DFT results

Sc2O3 (No. 167), Sn_Sc, 25% Sn doping | BLYP (remark: doubtful: the moment doesn't fit the electron count, so bands are partly filled on this k-mesh) | total spin moment m_s of the cell: 0.760 μ_B | maximum local spin moment: 0.240 μ_B
ordered GaP0.5As0.5(110) surface (No. 26), 10.3 Å thick film | DFT (PBE) | conduction band minimum below the vacuum level: 3.8 eV
hexagonal close-packed Pd(0001) surface, 11.4 Å thick film | optB86b-vdW | N(E) within ~0.2 eV of E_F: 2.354 states/eV per atom
AuNa3S2 (No. 167), As_S, 25% As doping | hybrid DFT (HSE06) | computed largest eigenvalue gap in the neighborhood of the Fermi level: 2.056 eV | computed E_LUMO − E_HOMO: 0.000 eV | total spin moment m_s of the cell: 1 μ_B | maximum local spin moment: 0.325 μ_B